First-principles data

Task: estimate the r²SCAN+U shifted to the HSE06 gap result for InCrSbO6 [P42nm].
Answer: long-wavelength limit of the optical refractive index n_∞ 2.26, electronic part of the relative permittivity (ε_el) 5.09, refractive index at 589 nm 2.55, long-wavelength refractive-index anisotropy 0.013, birefringence at a wavelength of 589 nm 0.060 and threshold energy for direct absorption of 1 per micrometer 2.20 eV

Task: estimate the r²SCAN+rVV10 shifted to the HSE06 gap result for barium praseodymium uranium arsenide (Ba3Pr2UAs6) [C2/m].
Answer: long-wavelength limit of the optical refractive index n_∞ 3.53, electronic part of the relative permittivity (ε_el) 12.4, refractive index at 589 nm 3.51, long-wavelength refractive-index anisotropy 0.208, birefringence at a wavelength of 589 nm 0.357 and threshold energy for direct absorption of 1 per micrometer 1.08 eV

Q: What does r²SCAN shifted to the HSE06 gap with spin–orbit coupling give for Sr2SnBiAs [P21/m]?
A: The long-wavelength limit of the optical refractive index n_∞ is 3.56, the electronic part of the relative permittivity (ε_el) is 12.7, the refractive index at 589 nm is 3.91, the long-wavelength refractive-index anisotropy is 0.993, the birefringence at a wavelength of 589 nm is 0.999 and the threshold energy for direct absorption of 1 per micrometer is 0.68 eV.

In the lab, K3B6O10Br (R3m) shows a size of the birefringence of 0.046 (single crystal, at 1064 nm).
Task: estimate the r²SCAN shifted to the HSE06 gap result for K3B6O10Br [R3m].
Answer: long-wavelength limit of the optical refractive index n_∞ 1.59, electronic part of the relative permittivity (ε_el) 2.53, refractive index at 589 nm 1.60, long-wavelength refractive-index anisotropy 0.040, birefringence at a wavelength of 589 nm 0.042 and constringence 65

Task: estimate the r²SCAN+U shifted to the HSE06 gap result for calcium nickel oxide (CaNi2O4) [P2/c].
Answer: long-wavelength limit of the optical refractive index n_∞ 2.31, electronic part of the relative permittivity (ε_el) 5.32, refractive index at 589 nm 2.52, long-wavelength refractive-index anisotropy 0.266, birefringence at a wavelength of 589 nm 0.353 and threshold energy for direct absorption of 1 per micrometer 2.45 eV

Q: What does r²SCAN shifted to the HSE06 gap give for sodium cadmium ruthenium oxide (Na3Cd2RuO6) [C2/m]?
A: The long-wavelength limit of the optical refractive index n_∞ is 2.21, the electronic part of the relative permittivity (ε_el) is 4.89, the refractive index at 589 nm is 2.43, the long-wavelength refractive-index anisotropy is 0.267, the birefringence at a wavelength of 589 nm is 0.444 and the threshold energy for direct absorption of 1 per micrometer is 2.53 eV.

Q: What does r²SCAN shifted to the HSE06 gap give for Au2(Se2O5)(SeO3)2 [C2/c]?
A: The long-wavelength limit of the optical refractive index n_∞ is 2.07, the electronic part of the relative permittivity (ε_el) is 4.29, the refractive index at 589 nm is 2.16, the long-wavelength refractive-index anisotropy is 0.191, the birefringence at a wavelength of 589 nm is 0.223 and the constringence is 15.

Q: What does r²SCAN+U shifted to the HSE06 gap give for SrLa3NiCoO8 [Pm]?
A: The long-wavelength limit of the optical refractive index n_∞ is 2.27, the electronic part of the relative permittivity (ε_el) is 5.15, the refractive index at 589 nm is 2.58, the long-wavelength refractive-index anisotropy is 0.235, the birefringence at a wavelength of 589 nm is 0.637 and the threshold energy for direct absorption of 1 per micrometer is 2.27 eV.

Task: estimate the r²SCAN shifted to the HSE06 gap result for YPd2F11 [I4/mcm].
Answer: long-wavelength limit of the optical refractive index n_∞ 1.79, electronic part of the relative permittivity (ε_el) 3.22, refractive index at 589 nm 1.85, long-wavelength refractive-index anisotropy 0.096, birefringence at a wavelength of 589 nm 0.123 and constringence 17

Task: estimate the r²SCAN+rVV10 shifted to the HSE06 gap result for Bi2InS4Cl [C2/m].
Answer: long-wavelength limit of the optical refractive index n_∞ 3.00, electronic part of the relative permittivity (ε_el) 9.01, refractive index at 589 nm 3.33, long-wavelength refractive-index anisotropy 0.139, birefringence at a wavelength of 589 nm 0.176 and threshold energy for direct absorption of 1 per micrometer 2.59 eV

Task: estimate the r²SCAN shifted to the HSE06 gap result for potassium sodium plutonium oxide (KNa2Pu2O7) [Cmcm].
Answer: long-wavelength limit of the optical refractive index n_∞ 2.20, electronic part of the relative permittivity (ε_el) 4.84, refractive index at 589 nm 2.51, long-wavelength refractive-index anisotropy 0.224, birefringence at a wavelength of 589 nm 0.536 and threshold energy for direct absorption of 1 per micrometer 2.32 eV

Q: What does r²SCAN+U shifted to the HSE06 gap give for holmium chromite [Pnma]?
A: The long-wavelength limit of the optical refractive index n_∞ is 2.09, the electronic part of the relative permittivity (ε_el) is 4.39, the refractive index at 589 nm is 2.14, the long-wavelength refractive-index anisotropy is 0.037, the birefringence at a wavelength of 589 nm is 0.040 and the constringence is 38.

Task: estimate the r²SCAN+rVV10 shifted to the HSE06 gap result for K2OsI2Cl4 [C2/m].
Answer: long-wavelength limit of the optical refractive index n_∞ 2.16, electronic part of the relative permittivity (ε_el) 4.67, refractive index at 589 nm 2.01, long-wavelength refractive-index anisotropy 0.362, birefringence at a wavelength of 589 nm 0.317 and threshold energy for direct absorption of 1 per micrometer 1.53 eV

Q: What does r²SCAN+rVV10 shifted to the HSE06 gap give for C6H9ClN2O6P2 [P-1]?
A: The long-wavelength limit of the optical refractive index n_∞ is 1.75, the electronic part of the relative permittivity (ε_el) is 3.05, the refractive index at 589 nm is 1.79, the long-wavelength refractive-index anisotropy is 0.298, the birefringence at a wavelength of 589 nm is 0.362 and the constringence is 18.

Q: What does r²SCAN+U shifted to the HSE06 gap give for zinc scandium vanadium oxide (ZnScVO4) [C2/m]?
A: The long-wavelength limit of the optical refractive index n_∞ is 2.03, the electronic part of the relative permittivity (ε_el) is 4.11, the refractive index at 589 nm is 2.08, the long-wavelength refractive-index anisotropy is 0.034, the birefringence at a wavelength of 589 nm is 0.041 and the constringence is 24.

Task: estimate the r²SCAN shifted to the HSE06 gap result for La2MgN2Cl2 [I4/mmm].
Answer: long-wavelength limit of the optical refractive index n_∞ 2.32, electronic part of the relative permittivity (ε_el) 5.38, refractive index at 589 nm 2.45, long-wavelength refractive-index anisotropy 0.077, birefringence at a wavelength of 589 nm 0.073 and threshold energy for direct absorption of 1 per micrometer 2.71 eV

Task: estimate the r²SCAN+U shifted to the HSE06 gap result for Ca2WMoO6 [P21/c].
Answer: long-wavelength limit of the optical refractive index n_∞ 2.35, electronic part of the relative permittivity (ε_el) 5.55, refractive index at 589 nm 2.52, long-wavelength refractive-index anisotropy 0.090, birefringence at a wavelength of 589 nm 0.579 and threshold energy for direct absorption of 1 per micrometer 1.59 eV

Task: estimate the r²SCAN+rVV10 shifted to the HSE06 gap result for Hg(NO3)I [Pnma].
Answer: long-wavelength limit of the optical refractive index n_∞ 1.98, electronic part of the relative permittivity (ε_el) 3.91, refractive index at 589 nm 2.05, long-wavelength refractive-index anisotropy 0.142, birefringence at a wavelength of 589 nm 0.170 and constringence 18

Q: What does r²SCAN shifted to the HSE06 gap give for Li2ZrSe2S [Immm]?
A: The long-wavelength limit of the optical refractive index n_∞ is 2.84, the electronic part of the relative permittivity (ε_el) is 8.04, the refractive index at 589 nm is 3.41, the long-wavelength refractive-index anisotropy is 0.404, the birefringence at a wavelength of 589 nm is 0.771 and the threshold energy for direct absorption of 1 per micrometer is 1.75 eV.

Q: What does r²SCAN+U shifted to the HSE06 gap give for Ca2MnO4 [I4/mmm]?
A: The long-wavelength limit of the optical refractive index n_∞ is 2.19, the electronic part of the relative permittivity (ε_el) is 4.81, the refractive index at 589 nm is 2.31, the long-wavelength refractive-index anisotropy is 0.027, the birefringence at a wavelength of 589 nm is 0.004 and the threshold energy for direct absorption of 1 per micrometer is 2.87 eV.

Q: What does r²SCAN+rVV10 shifted to the HSE06 gap give for rubidium sodium phosphide (Rb2NaP) [P63/mmc]?
A: The long-wavelength limit of the optical refractive index n_∞ is 2.49, the electronic part of the relative permittivity (ε_el) is 6.19, the refractive index at 589 nm is 3.30, the long-wavelength refractive-index anisotropy is 0.041, the birefringence at a wavelength of 589 nm is 0.261 and the threshold energy for direct absorption of 1 per micrometer is 1.16 eV.

Q: What does r²SCAN+rVV10 shifted to the HSE06 gap give for LaBi3O4I4 [Amm2]?
A: The long-wavelength limit of the optical refractive index n_∞ is 2.51, the electronic part of the relative permittivity (ε_el) is 6.29, the refractive index at 589 nm is 2.68, the long-wavelength refractive-index anisotropy is 0.194, the birefringence at a wavelength of 589 nm is 0.246 and the threshold energy for direct absorption of 1 per micrometer is 2.80 eV.

Q: What does r²SCAN+rVV10 shifted to the HSE06 gap give for CdZn4Te4S [Imm2]?
A: The long-wavelength limit of the optical refractive index n_∞ is 2.66, the electronic part of the relative permittivity (ε_el) is 7.09, the refractive index at 589 nm is 2.97, the long-wavelength refractive-index anisotropy is 0.019, the birefringence at a wavelength of 589 nm is 0.047 and the threshold energy for direct absorption of 1 per micrometer is 2.18 eV.

Q: What does r²SCAN shifted to the HSE06 gap give for Ag2AsHSe4 [P1]?
A: The long-wavelength limit of the optical refractive index n_∞ is 2.87, the electronic part of the relative permittivity (ε_el) is 8.26, the refractive index at 589 nm is 3.65, the long-wavelength refractive-index anisotropy is 0.201, the birefringence at a wavelength of 589 nm is 0.652 and the threshold energy for direct absorption of 1 per micrometer is 1.60 eV.

Task: estimate the r²SCAN+rVV10 shifted to the HSE06 gap result for indium gallium aluminum antimonide (InGaAlSb3) [Imm2].
Answer: long-wavelength limit of the optical refractive index n_∞ 3.50, electronic part of the relative permittivity (ε_el) 12.3, refractive index at 589 nm 4.43, long-wavelength refractive-index anisotropy 0.007, birefringence at a wavelength of 589 nm 0.460 and threshold energy for direct absorption of 1 per micrometer 1.07 eV

Q: What does r²SCAN+rVV10 shifted to the HSE06 gap give for cesium silver zinc sulfide (CsAgZnS2) [Cmme]?
A: The long-wavelength limit of the optical refractive index n_∞ is 2.21, the electronic part of the relative permittivity (ε_el) is 4.86, the refractive index at 589 nm is 2.31, the long-wavelength refractive-index anisotropy is 0.110, the birefringence at a wavelength of 589 nm is 0.154 and the constringence is 16.

Q: What does r²SCAN shifted to the HSE06 gap give for cesium scandium vanadium oxide (Cs3ScV2O8) [P-3m1]?
A: The long-wavelength limit of the optical refractive index n_∞ is 1.90, the electronic part of the relative permittivity (ε_el) is 3.60, the refractive index at 589 nm is 1.94, the long-wavelength refractive-index anisotropy is 0.000, the birefringence at a wavelength of 589 nm is 0.002 and the constringence is 28.

Q: What does r²SCAN shifted to the HSE06 gap give for Cu6GeWS8 [P63mc]?
A: The long-wavelength limit of the optical refractive index n_∞ is 2.68, the electronic part of the relative permittivity (ε_el) is 7.21, the refractive index at 589 nm is 3.10, the long-wavelength refractive-index anisotropy is 0.015, the birefringence at a wavelength of 589 nm is 0.018 and the threshold energy for direct absorption of 1 per micrometer is 2.10 eV.

Q: What does r²SCAN shifted to the HSE06 gap give for CaPtGeO6 [P-31c]?
A: The long-wavelength limit of the optical refractive index n_∞ is 3.73, the electronic part of the relative permittivity (ε_el) is 13.9, the refractive index at 589 nm is 1.42, the long-wavelength refractive-index anisotropy is 1.381, the birefringence at a wavelength of 589 nm is 0.717 and the threshold energy for direct absorption of 1 per micrometer is 0.77 eV.

Task: estimate the r²SCAN+rVV10 shifted to the HSE06 gap result for Cs3HClF [P21/m].
Answer: long-wavelength limit of the optical refractive index n_∞ 1.62, electronic part of the relative permittivity (ε_el) 2.63, refractive index at 589 nm 1.65, long-wavelength refractive-index anisotropy 0.004, birefringence at a wavelength of 589 nm 0.006 and constringence 30

Q: What does r²SCAN shifted to the HSE06 gap give for silver palladium zirconium fluoride (AgPdZr2F11) [C2/m]?
A: The long-wavelength limit of the optical refractive index n_∞ is 1.56, the electronic part of the relative permittivity (ε_el) is 2.42, the refractive index at 589 nm is 1.58, the long-wavelength refractive-index anisotropy is 0.060, the birefringence at a wavelength of 589 nm is 0.080 and the constringence is 28.

When (NH4)2MnCl4(H2O)2 (phase not stated) is measured, the refractive index is 1.607 (at 589 nm, along c).
Task: estimate the r²SCAN+U+rVV10 shifted to the HSE06 gap result for (NH4)2MnCl4·2H2O [I-42m].
Answer: long-wavelength limit of the optical refractive index n_∞ 1.67, electronic part of the relative permittivity (ε_el) 2.79, refractive index at 589 nm 1.69, long-wavelength refractive-index anisotropy 0.037, birefringence at a wavelength of 589 nm 0.040 and constringence 49